With HISS, we obtain for a Si dangling bond (backed by three O) with As in place of the Si near the interface of SiO2 on Si0.75Ge0.25(001) strained to Si (3.6 Å into the a-SiO$_2$ from interface 2) (remark: one site in one model; shallow levels aren't counted) a stable charge across the gap of Si0.75Ge0.25 of 0.00 e.
Calculations on an O atom (bonded to 1 In and 2 Ga; 3.92 Å from the defect) at interstitial H (charge +1; as a hydroxyl; nearest metals Ga at 2.4 Å, Ga at 2.5 Å, In at 2.6 Å, Ga at 2.7 Å and In at 3.0 Å) in amorphous In-Ga-Zn oxide (In:Ga:Zn = 1:2:1) with r²SCAN (remark: not checked against measurements; a learned potential made the glass; without the cell's charged background, about 0.2 eV higher per unit of positive charge; with the core hole its sign may differ) yield an initial-state O 1s binding-energy shift (relative to its element's mean in the defect-free film) of 0.04 eV and an initial-state O 1s binding-energy shift (relative to the same atom without the defect) of 0.12 eV.
Calculations on the etch step (*N)3SiF + HF(g) + HF(g) → (*N)2SiF2 + *NH + HF(g) (HF breaking the Si-N back bond, with a second HF as the proton's relay) on Si$_3$N$_4$ (amorphous, surface F: 4.3 nm⁻², surface NH: 4.3 nm⁻²) (Si center, neighbors before reaction F (1.58 Å), N (1.73 Å), N (1.77 Å) and N (1.80 Å), scission of the 1.80 Å bond, 1.16 nm² cell) with transition-state theory on r2SCAN+rVV10 (remark: this method missed its lab check on barriers; a lower path may exist; its edge-sharing tetrahedra may be unusually reactive; one patch of a glass that a learned potential made; one site of one small amorphous model; the surface is metastable, as it has a lower form) yield a log10 of the rate constant of crossing the barrier in s⁻¹ (from the adsorbed state, 25 °C) of -11.0, a log10 of the rate constant of crossing the barrier in s⁻¹ (from the adsorbed state, 250 °C) of -1.5 and a log10 of the rate constant of crossing the barrier in s⁻¹ (from the adsorbed state, 600 °C) of 3.6.
With r²SCAN, we obtain for an N vacancy near the interface of a SiO$_2$ layer on the polar faces of GaN (5.9 Å into the GaN from interface 2, the N face, (000-1), of GaN against SiO2, total charge +1, reaction: the N vacancy + H2 → 2 H on its cations) (remark: one path at one site in one model; the H2 is bound to the site; not checked against measurements) a forward barrier of 0.07 eV, a reverse barrier of 1.87 eV and a reaction energy (final less initial state) of -1.80 eV.
Calculations on a $\mathrm{Sn_{Ge}}$-$\mathrm{H_{i}}$ pair in zinc-blende GeSi (an ordered alloy, charge 0, spin 1/2, about C3v symmetry, nucleus: H with 1 Si at 1.56 Å, part of the defect, 4.41 Å from the atom with the most spin) with HSE (remark: this charge is never the stable one; sensitive to the k-mesh; rough, as it's sensitive to the k-mesh) yield an isotropic ¹H hyperfine coupling a of 127 MHz and an axial ¹H hyperfine coupling b (A∥ = a + 2b) of 0.10 MHz.
With transition-state theory on r2SCAN+rVV10, we obtain for the etch step (*Ge)3GeBr + HCl(g) → (*Ge)2GeBrCl + *GeH (HCl breaking the Ge-Ge back bond) on Ge(111), with one Br on each top Ge atom (1.25 nm² cell) (remark: this method missed its lab check on barriers) a log10 of the rate of crossing the barrier in s⁻¹ (from the gas at 1 Torr, per free site, 25 °C) of -49.8, a log10 of the rate of crossing the barrier in s⁻¹ (from the gas at 1 Torr, per free site, 250 °C) of -27.3, a log10 of the rate of crossing the barrier in s⁻¹ (from the gas at 1 Torr, per free site, 600 °C) of -15.3, a log10 of the rate constant of crossing the barrier in s⁻¹ (from the adsorbed state, 25 °C) of -44.0 and a log10 of the rate constant of crossing the barrier in s⁻¹ (from the adsorbed state, 250 °C) of -20.5.
With PBE0-D3(BJ)/SMD//B3LYP-D4 with no outer waters, we obtain for the aqueous conversion of [Hf(C3H2O4)(OH)(H2O)5]⁺ (square antiprismatic, singlet, ligand bound by 2 carboxyl O) to [Hf(C3H2O4)(OH)(H2O)4]⁺ (pentagonal bipyramidal, singlet, ligand bound by 2 carboxyl O) (balanced by liquid water; ligand, in any protonation state: malonate) (remark: not checked against measurements) a standard Gibbs energy change at 25 °C of -22.1 kJ/mol.
Calculations on the gas-phase ligand exchange Ru(CH3)Cp(CO)2 + AlCl3 → Ru(CH3)Cl(CO)2 + AlCpCl2 with transition-state theory with Eckart tunneling on r2SCAN-D4//ωB97X-D3(BJ) (remark: not checked against measurements; in ωB97M-V at 300 °C it's limited by the products' separation, so only an upper bound; a lower saddle may exist) yield a log10 of the rate constant in cm³ molecule⁻¹ s⁻¹ (100 °C, high-pressure limit) of -28.4, a log10 of the rate constant in cm³ molecule⁻¹ s⁻¹ (200 °C, high-pressure limit) of -23.9, a log10 of the rate constant in cm³ molecule⁻¹ s⁻¹ (300 °C, high-pressure limit) of -20.9 and a log10 of the rate constant in cm³ molecule⁻¹ s⁻¹ (400 °C, high-pressure limit) of -19.0.
With RPBE on rescaled r2SCAN geometries, we obtain for an isolated [0001] wire in vacuum, 0.58 nm in diameter, of Ti (No. 194) (7 atoms per period) (remark: this method missed its lab check on elements' work functions; partly reconstructed from the ideal cut; counted from a Fermi level inside its gap) a work function of 3.12 eV.
Calculations on an intermediate of the gas-phase reaction Hf(CH3O)(MeCp)2(CH3) + HOSiH2OSiH2OH → Hf(OSiH2OSiH2OH)(CH3O)(MeCp)(CH3) + MeCpH (singlet, whose only reacting bonds are the old H-O and the new H-C; path: direct proton transfer from the second OH; second reactant: a molecular model of a pair of neighbouring silanols; surface modeled: silica; MeCpH: 1-methylcyclopentadiene) with ωB97X-D3(BJ) yield an entropy at 298 K and 1 bar relative to the separated reactants of -176.9 J/(mol K), a Hf-O distance (additional bond between the two reactants) of 1.98 Å, a Hf-O Mayer bond order (additional bond between the two reactants) of 0.88 and a total Hirshfeld charge on the first reactant's atoms of 0.27 e.
Calculations on dissolved Ta in HfC (Fm-3m) (rich limits set by the pure elements or spontaneous vacancies, ignoring other compounds) with r²SCAN (remark: not checked against measurements) yield an equilibrium activation energy of diffusion as an interstitial, from its most stable site (Hf-rich) of 11.93 eV and an equilibrium activation energy of diffusion as an interstitial, from its most stable site (C-rich) of 13.38 eV.
With rev-vdW-DF2, we obtain for Si$_2$H$_6$* → SiH$_3$SiH$_2$* + H* on Br-precovered, Si-terminated TaSi$_2$(10-12) (7.9 Br/nm²) (simulation cell of 1.53 nm² in the surface plane) (remark: the layer has a lower arrangement that the search missed; the saddle has no imaginary mode on a rigid slab; the surface itself rearranges; the layer rearranges into a higher form than its reference, and a lower one may exist; may include a further rebuilding of the surface; DFT didn't follow the whole path) a Si-H distance in the transition state (breaking bond) of 1.59 Å, a net Bader charge on the adsorbate in the transition state of -0.05 e and a zero-point correction to the forward barrier of -0.01 eV.
With HSE, we obtain for $\mathrm{Ru_{i}}$ in α-Al$_2$O$_3$ (No. 167) (charge +1, spin 1/2, about Ci symmetry, nucleus: O with 4 Al at 1.89 to 2.13 Å and 1 Ru at 2.08 Å, 2.08 Å from the atom with the most spin, mean of 4 alike) an isotropic ¹⁷O hyperfine coupling a of -5.51 MHz, an axial ¹⁷O hyperfine coupling b (A∥ = a + 2b) of -1.56 MHz, a net spin on the atom (in its Voronoi cell) of 0.004 electrons and a net s spin on the atom (in its PAW sphere) of 0.001 electrons.
Calculations on an individual iridium atom adsorbed on the (111) surface of platinum under an equibiaxial compressive strain of 1.5% with transition-state theory on PBEsol with r2SCAN+rVV10's prefactor (remark: not checked against measurements) yield a rate per path of hopping in the easiest direction (25 °C) of 3.5e+07 s⁻¹, a rate per path of hopping in the easiest direction (100 °C) of 3.2e+08 s⁻¹, a rate per path of hopping in the easiest direction (250 °C) of 4e+09 s⁻¹ and a rate per path of hopping in the easiest direction (400 °C) of 1.6e+10 s⁻¹.
Calculations on an O atom (bonded to 2 In and 2 Zn; 3.07 Å from the defect) at an O vacancy (charge 0; the missing O was bonded to 1 Ga and 3 Zn; nearest metals Ga at 1.6 Å, Zn at 1.7 Å, Zn at 1.9 Å, Zn at 2.4 Å and Zn at 3.4 Å) in amorphous 2:1:3 indium-gallium-zinc oxide with r²SCAN (remark: such values missed their lab check; a learned potential made the glass) yield a quadrupole coupling C_Q of ¹⁷O of 2.50 MHz and a field-gradient asymmetry η of 0.50.
Calculations on an O atom (neighbours Zn at 1.92 Å (which has 4 O), In at 2.05 Å (5 O), In at 2.12 Å (5 O); 2.5 Å from the defect) at an O vacancy (charge +2; the missing O was bonded to 3 In and 1 Zn; nearest metals In at 2.3 Å, In at 2.5 Å, In at 2.6 Å, In at 2.8 Å and Zn at 2.9 Å) in amorphous ternary oxide containing indium and zinc in a mole ratio of 2 to 1 with HSE06 on r2SCAN geometries (remark: such values missed their lab check; a learned potential made the glass; includes a lasting rearrangement of the glass) yield a quadrupole coupling C_Q of ¹⁷O of 4.98 MHz and a field-gradient asymmetry η of 0.50.
Calculations on the Si-O bond-breaking step in wet etching of Sn silicate by aqueous H$_3$PO$_4$ (cluster model Si(OH)$_3$-OSn(OH)$_3$) (3 additional explicit water molecules, 1 M etchant, associative pathway, not the lowest path found) with LC-ωPBE-D3(BJ)/SMD//B3LYP-D4 (remark: this method missed its lab check; the metal has fewer neighbors than in many solids, so may react far more easily than its film; the metal may hold too few waters; forms with a further bridge, which can be much lower, were left out) yield a Gibbs energy barrier at 25 °C (largest rise from the reactants or any minimum reached first) of 59.3 kJ/mol.
Calculations on one Cd atom on free-standing pristine monolayer 1T-PtS2 with r2SCAN+rVV10 (remark: this method missed its lab check; may not be converged) yield a binding energy (at its deepest site, against the free atom, positive if bound) of 0.31 eV and an energy relative to bulk Cd (at its deepest site) of 1.02 eV.
Calculations on a single Zn adatom on Mo(110), with half a layer of O in threefold hollows (2×1) (unreacted with the surface) with GGA-PBEsol (remark: the same calculation in r2SCAN+rVV10 missed its lab check) yield a binding energy against the free atom (positive if bound) of 1.04 eV.
Calculations on an ordered monolayer of the thiol C12H26S (R-SH → RS* + ½ H2, R = dodecyl) on bare TiC(100) (3.57 molecules per nm², 1 per cell) with rev-vdW-DF2 (remark: not checked against measurements) yield a reaction energy per molecule (from the uncoated surface and the gas, negative if favourable) of -1.88 eV, a reaction energy per area (from the uncoated surface and the gas, negative if favourable) of -6.7 eV/nm² and a work function of the uncoated surface of 4.72 eV.
Calculations on the reaction Ti-O + HCl → Ti-Cl + H-O of one molecule with one Ti-O bond in amorphous SrTiO3 (at one 2.12 Å bond picked as typical, with the attacked Ti bonded to 5 O, and the leaving O to 2 Ti and 2 Sr at angles of 97°, 100° and 134° to the bond, in the product) with r2SCAN+rVV10 (remark: a learned potential made the glass; other bonds change too; the molecule falls apart with no barrier) yield a distance from the attacked Ti to the leaving O of 2.84 Å, a distance from the attacked Ti to the molecule's Cl of 2.39 Å, a distance from the molecule's Cl to the transferred H of 3.43 Å and a distance from the leaving O to the transferred H of 0.98 Å.
Calculations on $\mathrm{As_{Se}}$ in clausthalite (PbSe) with HSE yield a distance from the As atom to its nearest neighbour, Pb (charge -1) of 2.94 Å and a displacement of the As atom from the lattice site (charge -1) of 0.01 Å.
Calculations on the reaction ZnEt2 → ZnEt* + Et* (dissociative adsorption) on bare Cu(110) surface (1.08 nm² slab cell) with rev-vdW-DF2//r2SCAN+rVV10 (remark: not checked against measurements) yield an adsorption energy before reaction (negative if bound) of -1.38 eV, a reaction energy (from the separated reactants to the product) of -1.58 eV and a reaction energy (from the separated reactants to the product, at the best site found) of -1.69 eV.
Calculations on a Zn atom (bonded to 4 O; 3.32 Å from the defect) at an O vacancy holding one H (charge -1; as H on metal; the missing O was bonded to 1 Ga and 2 Zn; nearest metals Ga at 1.6 Å, Zn at 1.7 Å, Zn at 2.3 Å, Zn at 3.1 Å and Zn at 3.2 Å) in amorphous 1:1:4 indium-gallium-zinc oxide with r²SCAN (remark: not checked against measurements; a learned potential made the glass; metals trap two of the electrons, and in HSE06 such forms are almost never as stable as charge +1; without the cell's charged background, about 0.2 eV higher per unit of positive charge; with the core hole its sign may differ) yield an initial-state Zn 1s binding-energy shift (relative to its element's mean in the defect-free film) of 0.01 eV and an initial-state Zn 1s binding-energy shift (relative to the same atom without the defect) of 0.04 eV.